First-principles data

Formula	Space group	Method	ρ × λ (worst axis) [×10⁻¹⁶ Ω m²]
Ca2Y3S6 (calcium yttrium sulfide)	C2/m	r2SCAN meta-GGA	40.5
Sc3Ni7B2	R-3m	r2SCAN meta-GGA	15.6